Calculated properties

r²SCAN run on LaYFe2C4 [P1], 1 + 1 superlattice finished: net magnetic moment = 0.32 μB per atom